DFT results

formula, symmetry, case, experiment, method, remark, result
LiGaS2, R3m, "(11-20) surface, 5.4 Å film", -, MACE-MPA-0 (machine-learned potential), -, γ_surf 0.3 J/m^2
LiCoF4, P21/c, "(010) surface, 4.8 Å film", -, r2SCAN+rVV10, not the ground state, EA 7.1 eV
Ni1 Si2 Zr1, "Pmn2_1, no. 31", "(100) surface, 5.8 Å film", -, SevenNet-0 (machine-learned potential), -, γ_surf 1.2 J/m^2
AgLi5AlSn, R3m, "Pb substituting for Ag, 1 in 4", -, PBEsol, -, density of states within about 0.4 eV of the Fermi energy 0.310 states/eV per atom
Al3 As7 Ga4, "P1, no. 1", "Te_As defect (site 6 of 7), 1 in 14", -, LDA, -, a-axis length 4.050 Å; unit-cell edge length b 6.938 Å; unit cell dimension c 11.98 Å; ⟨d⟩ from the doped site to its 4 NNs 2.679 Å; ΔV/V (per-atom volumes) 2.407 %
ScInGa2O6, R3, "neutral O vacancy (site 2 of 2), 40-atom cell, from the pure elements", -, SevenNet-l3i5 (machine-learned potential), -, ΔE_f 4.2 eV
Cd1 Mg1 Te2, "P3m1, no. 156", "(11-20) surface, 9.2 Å film", -, HSE06@PBE, -, EA 3.3 eV
2H-silver, -, "V_Ag^{×} defect, 36-atom cell, from the pure elements", "Ag (fcc, Fm-3m): vacancy formation energy = 1.1 eV", EAM (force field), -, ΔE_f 1.0 eV